DFT-LDA predicts that orthorhombic ordered PtGe$_{0.5}$Si$_{0.5}$ (space group Pmma) has an electronic DOS in a window of about ±0.2 eV centered on the Fermi energy of 0.183 states/eV per atom. r²SCANh gives trigonal InN$_3$ScY (space group P3m1) a calculated maximum bandgap in the neighbourhood of the Fermi energy of 2.254 eV and a calculated E$_{LUMO}$ − E$_{HOMO}$ of 2.254 eV. revPBE+D3 gives the neutral Cu$_\text{i}$ defect in cubic F$_6$K$_2$MgZn (space group Fm$\bar{3}$m) (30-atom cell, chemical potentials of the pure elements) (remark: doubtful: it includes the strain energy of another functional's geometry) a formation enthalpy of 6.0 eV. GFN1-xTB (tight binding) predicts that the neutral W$_\text{Nb}$ defect in hexagonal NbS$_4$W (space group P$\bar{6}$m2) (simulation box of 24 atoms) has an electronic DOS in a window of about ±0.4 eV centered on the Fermi energy of 0.382 states/eV per atom. GGA-PBE predicts that a (110) slab of tetragonal CaLiMg$_2$ (space group P4/mmm) (7.7 Å slab) has a mean nearest-neighbour (NN) spacing of 3.043 Å, a slab thickness between the outermost nuclei of 5.453 Å and a shortest interatomic distance of 2.834 Å. r2SCAN meta-GGA gives the neutral V$_\text{Zr}$ defect (site 3 of 4) in monoclinic ordered Hf$_{0.125}$Zr$_{0.875}$N (space group C2/m) (32-atom cell, chemical potentials of the pure elements) (remark: doubtful) a formation enthalpy of 2.3 eV. SevenNet-0 (machine-learned potential) predicts that Li8Se3SO16 (space group P1) has a G$_{VRH}$ of 15.39 GPa, a VRH-averaged elastic modulus E of 40.22 GPa, a maximum phonon frequency at Γ (simulation cell) of 1069 cm^-1, a mixing enthalpy with respect to P21/c Li$_2$SO$_4$ and P21/c Li$_2$SeO$_4$ of 2.228 meV/atom, a Poisson's ratio (Hill) of 0.306 and a polycrystalline P-wave velocity of 4.625 km/s. GGA-PBEsol gives a (010) slab of orthorhombic ordered In$_{0.5}$Al$_{0.5}$N (space group Pna2$_1$) (13.3 Å slab) a mean nearest-neighbour (NN) spacing of 1.928 Å, a slab thickness between the outermost nuclei of 11.91 Å and a shortest interatomic distance of 1.790 Å. GGA-PBEsol predicts that a (100) slab of orthorhombic ordered NbAs$_{0.5}$P$_{0.5}$ (space group Imm2) (10.1 Å slab) has an electronic DOS in a window of about ±0.2 eV centered on the Fermi energy of 0.597 states/eV per atom. DFT-LDA gives orthorhombic O$_6$Si$_2$Ti (space group C222) an a of 5.123 Å, a lattice parameter b of 9.369 Å and a c-axis length of 5.798 Å. DFT-LDA predicts that tetragonal BrCl$_5$Cs$_2$Sn (space group I4mm) has a volume per atom of 29 A^3/atom. GGA-PBE gives a neutral H interstitial in CV2 (space group P-3m1) (under +2.25% of biaxial strain in the (0001) plane, 27-atom cell, C-rich) (remark: doubtful: it includes the strain energy of another functional's geometry) a formation enthalpy of -0.5 eV.